First-principles data

* TaWV2C4 (space group P2/m): GGA-PBEsol N(E) within ~0.2 eV of EF 0.447 states/eV per atom, polycrystalline shear modulus in the Voigt-Reuss-Hill approximation 223.1 GPa, VRH Young's modulus 549.2 GPa, Hill-averaged Poisson ratio 0.231, polycrystalline longitudinal sound velocity 7.609 km/s, S-wave velocity of the polycrystalline material 4.501 km/s